Simulation summary

ZnIr2Se4 in Fd-3m; r²SCAN; crystallographic density Dx: 8.79 g cm⁻³; decomposition energy (negative if stable): 24 meV/atom; crystal binding energy relative to isolated atoms: 4.17 eV/atom
BaPd2Si (001) surface in Pnma, #62; r²SCAN; work function Φ: 3.17 eV
MoS2, doped with 10^20.51 cm⁻³ Nb, grown at 1100 °C with anion share 0.7; VASP (PBEsol with hybrid band edges) (remark: in holes, at the solubility limit); log₁₀ of the upper limit on doping in cm⁻³: 19.98
BaWS4 in I-4, #82; r2SCAN+rVV10; crystallographic density Dx: 4.83 g cm⁻³; decomposition energy (negative if stable): 60 meV/atom; crystal binding energy relative to isolated atoms: 5.07 eV/atom